Computed values

With r2SCAN+rVV10, we obtain for Sc3SbSe2 (space group C2/c) a density ρ of 5.26 g/cm^3, a decomposition energy (negative if stable) of 40 meV/atom, a cohesive energy of the solid of 5.06 eV/atom and a DOS(E<sub>F</sub>) of 0.506 per eV per atom.